Simulation summary

crystal & symmetry & system & method & result \\
\hline
orthorhombic ordered CdCl1.5Br0.5 & Pmm2, orthorhombic & - & PET-OMat-S+D3(BJ) (machine-learned potential) & lowest optical phonon at the zone centre (negative if imaginary) 37.79 cm⁻¹ \\
Mg4TaNbN6 & Cm & at 2.5 GPa & PBEsol & lowest optical phonon at the zone centre (negative if imaginary) 117.7 cm⁻¹; mean electronic relative permittivity 6.519; long-wavelength refractive index (mean over directions) 2.553 \\